gaseous SiH2(NEt2)2 (name: bis(diethylamino)silane (BDEAS)) was studied in binary-encounter-Bethe (BEB) theory on Hartree-Fock orbitals with an ωB97M-V threshold (remark: not checked against measurements), where its total electron-impact ionization cross section Q_ion(50 eV) equals 27.2 Å², its total electron-impact ionization cross section Q_ion(70 eV) equals 29.1 Å², its total electron-impact ionization cross section Q_ion(100 eV) equals 28.4 Å², its total electron-impact ionization cross section Q_ion(200 eV) equals 22.5 Å², its total electron-impact ionization cross section Q_ion(500 eV) equals 13.1 Å² and its total electron-impact ionization cross section Q_ion(1000 eV) equals 7.95 Å².
Within binary-encounter-Bethe (BEB) theory on Hartree-Fock orbitals with an ωB97M-V threshold, gaseous MgH(tBu) (name: (tert-butyl)hydridomagnesium) (remark: not checked against measurements) is found to have a total electron-impact ionization cross section Q_ion(50 eV) of 14.3 Å², a total electron-impact ionization cross section Q_ion(70 eV) of 14.7 Å², a total electron-impact ionization cross section Q_ion(100 eV) of 13.9 Å², a total electron-impact ionization cross section Q_ion(200 eV) of 10.7 Å², a total electron-impact ionization cross section Q_ion(500 eV) of 6.08 Å² and a total electron-impact ionization cross section Q_ion(1000 eV) of 3.65 Å².
gaseous HfMe3 (name: trimethylhafnium) was studied in binary-encounter-Bethe (BEB) theory on Hartree-Fock orbitals with an ωB97M-V threshold (remark: not checked against measurements; Hartree-Fock's electronic state may differ from DFT's), where its total electron-impact ionization cross section Q_ion(50 eV) equals 14.0 Å², its total electron-impact ionization cross section Q_ion(70 eV) equals 14.4 Å², its total electron-impact ionization cross section Q_ion(100 eV) equals 13.8 Å², its total electron-impact ionization cross section Q_ion(200 eV) equals 10.6 Å², its total electron-impact ionization cross section Q_ion(500 eV) equals 6.12 Å² and its total electron-impact ionization cross section Q_ion(1000 eV) equals 3.68 Å².
Within binary-encounter-Bethe (BEB) theory on Hartree-Fock orbitals with an ωB97M-V threshold, gaseous Al(nPr)Cl (name: chloro(propyl)aluminium) (remark: not checked against measurements) is found to have a total electron-impact ionization cross section Q_ion(50 eV) of 14.0 Å², a total electron-impact ionization cross section Q_ion(70 eV) of 14.5 Å², a total electron-impact ionization cross section Q_ion(100 eV) of 13.8 Å², a total electron-impact ionization cross section Q_ion(200 eV) of 10.6 Å², a total electron-impact ionization cross section Q_ion(500 eV) of 6.04 Å² and a total electron-impact ionization cross section Q_ion(1000 eV) of 3.62 Å².
Within binary-encounter-Bethe (BEB) theory on Hartree-Fock orbitals with an ωB97M-V threshold, gaseous SrBr (name: strontium monobromide) (remark: not checked against measurements) is found to have a total electron-impact ionization cross section Q_ion(50 eV) of 10.2 Å², a total electron-impact ionization cross section Q_ion(70 eV) of 9.42 Å², a total electron-impact ionization cross section Q_ion(100 eV) of 8.24 Å², a total electron-impact ionization cross section Q_ion(200 eV) of 5.67 Å², a total electron-impact ionization cross section Q_ion(500 eV) of 3.00 Å² and a total electron-impact ionization cross section Q_ion(1000 eV) of 1.74 Å².
Within binary-encounter-Bethe (BEB) theory on Hartree-Fock orbitals with an ωB97M-V threshold, gaseous Zr(OMe)3 (name: trimethoxozirconium) (remark: not checked against measurements; Hartree-Fock's electronic state may differ from DFT's) is found to have a total electron-impact ionization cross section Q_ion(50 eV) of 16.0 Å², a total electron-impact ionization cross section Q_ion(70 eV) of 17.4 Å², a total electron-impact ionization cross section Q_ion(100 eV) of 17.3 Å², a total electron-impact ionization cross section Q_ion(200 eV) of 14.2 Å², a total electron-impact ionization cross section Q_ion(500 eV) of 8.57 Å² and a total electron-impact ionization cross section Q_ion(1000 eV) of 5.25 Å².
Within binary-encounter-Bethe (BEB) theory on Hartree-Fock orbitals with an ωB97M-V threshold, gaseous Y(iPr-fmd) (name: (N,N'-diisopropylformamidinato)yttrium) (remark: not checked against measurements; Hartree-Fock's electronic state may differ from DFT's) is found to have a total electron-impact ionization cross section Q_ion(50 eV) of 26.5 Å², a total electron-impact ionization cross section Q_ion(70 eV) of 27.3 Å², a total electron-impact ionization cross section Q_ion(100 eV) of 26.1 Å², a total electron-impact ionization cross section Q_ion(200 eV) of 20.4 Å², a total electron-impact ionization cross section Q_ion(500 eV) of 11.8 Å² and a total electron-impact ionization cross section Q_ion(1000 eV) of 7.15 Å².
gaseous Y(OMe) (name: methoxoyttrium) was studied in binary-encounter-Bethe (BEB) theory on Hartree-Fock orbitals with an ωB97M-V threshold (remark: not checked against measurements; Hartree-Fock's electronic state may differ from DFT's), where its total electron-impact ionization cross section Q_ion(50 eV) equals 10.3 Å², its total electron-impact ionization cross section Q_ion(70 eV) equals 10.2 Å², its total electron-impact ionization cross section Q_ion(100 eV) equals 9.53 Å², its total electron-impact ionization cross section Q_ion(200 eV) equals 7.30 Å², its total electron-impact ionization cross section Q_ion(500 eV) equals 4.22 Å² and its total electron-impact ionization cross section Q_ion(1000 eV) equals 2.55 Å².